According to r²SCAN, a helium interstitial in bixbyite In2O3 (space group Ia-3, #206) has a binding energy of a single interstitial He atom of -0.95 eV, a change in cell volume induced by one extra helium atom of 2.4 Å3 and a ΔM_tot of the cell on adding one He atom of 0.00 μ_B.
At the r²SCAN+rVV10 level, a helium interstitial in BiIn3Te2 (space group I4/mmm, #139) shows a binding energy of a single interstitial He atom of -0.95 eV, a change in cell volume induced by one extra helium atom of 9.3 Å3 and a ΔM_tot of the cell on adding one He atom of 0.00 μ_B.
According to r²SCAN, interstitial He in Sc5GaS4 (space group I4/m) (remark: in a cell of 20 atoms) has a binding energy of a single interstitial He atom of -2.37 eV and a change in cell volume induced by one extra helium atom of 9.6 Å3.
At the r²SCAN level, interstitial He in YSi3 (space group I4/mmm) shows a binding energy of a single interstitial He atom of -2.29 eV, a change in cell volume induced by one extra helium atom of 11.3 Å3 and a ΔM_tot of the cell on adding one He atom of 0.00 μ_B.
According to r²SCAN, a helium interstitial in CaRh4Ge6 (space group I-42m, #121) has a binding energy of a single interstitial He atom of -1.45 eV, a change in cell volume induced by one extra helium atom of 4.0 Å3 and a ΔM_tot of the cell on adding one He atom of 0.00 μ_B.
At the r²SCAN level, interstitial He in Zr3O (space group R32) shows a binding energy of a single interstitial He atom of -2.47 eV, a change in cell volume induced by one extra helium atom of 5.8 Å3 and a ΔM_tot of the cell on adding one He atom of 0.00 μ_B.
At the r²SCAN level, a helium interstitial in Hf5CN4 (space group R-3m, #166) shows a binding energy of a single interstitial He atom of -4.23 eV, a change in cell volume induced by one extra helium atom of 5.4 Å3 and a ΔM_tot of the cell on adding one He atom of 0.00 μ_B.
At the r²SCAN+rVV10 level, a helium interstitial in Cu3SbTe4 (space group I-42m, #121) shows a binding energy of a single interstitial He atom of -0.61 eV, a change in cell volume induced by one extra helium atom of 4.0 Å3 and a ΔM_tot of the cell on adding one He atom of 0.00 μ_B.
At the r²SCAN level, interstitial He in MoNiP2 (space group P63/mmc) (remark: in a cell of 24 atoms) shows a binding energy of a single interstitial He atom of -3.64 eV and a change in cell volume induced by one extra helium atom of 7.0 Å3.
At the r²SCAN level, a helium interstitial in Zr2Al4C5 (space group R-3m, #166) shows a binding energy of a single interstitial He atom of -1.91 eV, a change in cell volume induced by one extra helium atom of 3.2 Å3 and a ΔM_tot of the cell on adding one He atom of 0.00 μ_B.
According to r²SCAN, a helium interstitial in ZrTi4N (space group C2/c, #15) has a binding energy of a single interstitial He atom of -2.53 eV, a change in cell volume induced by one extra helium atom of 5.6 Å3 and a ΔM_tot of the cell on adding one He atom of 0.00 μ_B.
According to r²SCAN, a helium interstitial in La2Ir2Si (space group C2/c, #15) has a binding energy of a single interstitial He atom of -1.46 eV, a change in cell volume induced by one extra helium atom of 6.4 Å3 and a ΔM_tot of the cell on adding one He atom of 0.00 μ_B.
At the r²SCAN level, a helium interstitial in ordered Sc0.25Al0.75N (space group Cm, #8) shows a binding energy of a single interstitial He atom of -1.56 eV, a change in cell volume induced by one extra helium atom of 2.8 Å3 and a ΔM_tot of the cell on adding one He atom of 0.00 μ_B.
At the r²SCAN level, a helium interstitial in BaNb7O9 (space group P4/mmm, #123) shows a binding energy of a single interstitial He atom of -1.15 eV, a change in cell volume induced by one extra helium atom of 1.9 Å3 and a ΔM_tot of the cell on adding one He atom of 0.00 μ_B.
At the r²SCAN level, interstitial He in Ta6CN2 (space group P-31m) shows a binding energy of a single interstitial He atom of -4.51 eV, a change in cell volume induced by one extra helium atom of 4.2 Å3 and a ΔM_tot of the cell on adding one He atom of 0.00 μ_B.
At the r²SCAN level, a helium interstitial in β-CdP2 (space group P4_32_12, #96) shows a binding energy of a single interstitial He atom of -0.43 eV, a change in cell volume induced by one extra helium atom of 3.2 Å3 and a ΔM_tot of the cell on adding one He atom of 0.00 μ_B.
At the r²SCAN level, a helium interstitial in Pt9Zn2Sb (space group P4/mmm, #123) shows a binding energy of a single interstitial He atom of -3.67 eV, a change in cell volume induced by one extra helium atom of 10.7 Å3 and a ΔM_tot of the cell on adding one He atom of 0.00 μ_B.
At the r²SCAN level, interstitial He in GeSi3 (space group P-4m2) shows a binding energy of a single interstitial He atom of -1.07 eV, a change in cell volume induced by one extra helium atom of 4.3 Å3 and a ΔM_tot of the cell on adding one He atom of 0.00 μ_B.
At the r²SCAN level, interstitial He in HfAl4C4 (space group P-3m1) shows a binding energy of a single interstitial He atom of -1.87 eV, a change in cell volume induced by one extra helium atom of 3.1 Å3 and a ΔM_tot of the cell on adding one He atom of 0.00 μ_B.
According to r²SCAN, a helium interstitial in YRh4Ge6 (space group I-42m, #121) has a binding energy of a single interstitial He atom of -1.49 eV, a change in cell volume induced by one extra helium atom of 4.1 Å3 and a ΔM_tot of the cell on adding one He atom of 0.00 μ_B.
At the r²SCAN level, interstitial He in Y5Zr3N8 (space group R-3m) shows a binding energy of a single interstitial He atom of -2.71 eV, a change in cell volume induced by one extra helium atom of 4.1 Å3 and a ΔM_tot of the cell on adding one He atom of 0.00 μ_B.
At the r²SCAN level, a helium interstitial in Ti5VC4 (space group C2/m, #12) (remark: in a cell of 20 atoms) shows a binding energy of a single interstitial He atom of -2.47 eV and a change in cell volume induced by one extra helium atom of 5.3 Å3.
According to r²SCAN+rVV10, a helium interstitial in RbIr2Sb2 (space group I4/mmm, #139) has a binding energy of a single interstitial He atom of -0.66 eV, a change in cell volume induced by one extra helium atom of 8.9 Å3 and a ΔM_tot of the cell on adding one He atom of 0.00 μ_B.
At the r²SCAN level, interstitial He in Zr4N3 (space group C2/m) shows a binding energy of a single interstitial He atom of -2.76 eV, a change in cell volume induced by one extra helium atom of 4.9 Å3 and a ΔM_tot of the cell on adding one He atom of 0.00 μ_B.
According to r²SCAN, a helium interstitial in Sc3CS2 (space group Immm, #71) has a binding energy of a single interstitial He atom of -2.55 eV, a change in cell volume induced by one extra helium atom of 8.6 Å3 and a ΔM_tot of the cell on adding one He atom of 0.00 μ_B.
At the r²SCAN level, a helium interstitial in α-Ta3Ge shows a binding energy of a single interstitial He atom of -3.57 eV, a change in cell volume induced by one extra helium atom of 3.7 Å3 and a ΔM_tot of the cell on adding one He atom of 0.00 μ_B.
According to r²SCAN, a helium interstitial in NiP (space group Pbca, #61) has a binding energy of a single interstitial He atom of -3.08 eV, a change in cell volume induced by one extra helium atom of 6.7 Å3 and a ΔM_tot of the cell on adding one He atom of 0.00 μ_B.
At the r²SCAN level, a helium interstitial in Ta2Al4C5 (space group R-3m, #166) (remark: in a cell of 33 atoms) shows a binding energy of a single interstitial He atom of -2.01 eV and a change in cell volume induced by one extra helium atom of 2.8 Å3.
At the r²SCAN level, a helium interstitial in Y3Pd2Si3 (space group Cmcm, #63) (remark: in a cell of 32 atoms) shows a binding energy of a single interstitial He atom of -1.13 eV and a change in cell volume induced by one extra helium atom of 1.1 Å3.
According to r²SCAN, a helium interstitial in Ni7PdSi8 (space group P-1, #2) has a binding energy of a single interstitial He atom of -3.52 eV, a change in cell volume induced by one extra helium atom of 7.0 Å3 and a ΔM_tot of the cell on adding one He atom of 0.00 μ_B.
At the r²SCAN level, a helium interstitial in ZnMoN2 (space group P6_3mc, #186) shows a binding energy of a single interstitial He atom of -2.05 eV, a change in cell volume induced by one extra helium atom of 3.4 Å3 and a ΔM_tot of the cell on adding one He atom of 0.00 μ_B.
According to r²SCAN, a helium interstitial in Ta2V3Si (space group P6_3/mmc, #194) has a binding energy of a single interstitial He atom of -3.45 eV, a change in cell volume induced by one extra helium atom of 5.6 Å3 and a ΔM_tot of the cell on adding one He atom of 0.00 μ_B.